First-principles data

formula & system & method & length of the O–Mo bond [Å] & adsorbate–substrate bond distance d(O–Zn) [Å] & perpendicular height above the outermost heavy atom of the adsorbate-free substrate [Å] \\
\hline
bare zinc-blende ZnS(110) & O atom (bonded to Mo, and to Zn of the surface; one of 2 alike) of intact adsorbed MoO2Cl2, coverage = 0.82/nm2 & r2SCAN+rVV10 & 1.71 & 2.18 & 1.1 \\